Task: estimate the r²SCAN + transition-state theory with r²SCAN vibrations result for IrSi (iridium silicide) [Pnma] (0.2 at.% excess Ir) (remark: this method missed its lab check on diffusion in compounds; the perfect crystal would probably distort at 0 K; a lower path may exist; the crystal distorts easily, so it may depend on the cell; may not be converged with the cell's size).
Answer: Arrhenius activation energy of the a-axis net-transport diffusion coefficient (not the tracer one) of Ir at 300 °C 2.08 eV, log₁₀(D_a / cm² s⁻¹) for net Ir transport at 100 °C (non-tracer) -34.0, log₁₀(D_a / cm² s⁻¹) for net Ir transport at 300 °C (non-tracer) -24.2, log₁₀(D_a / cm² s⁻¹) for net Ir transport at 400 °C (non-tracer) -21.5, a-axis diffusion prefactor D_0 for net transport of iridium, not tracer 1e-06 cm²/s and V_a of D_Ir parallel to the a-axis (net-transport diffusivity, not tracer) 0.75 atomic volumes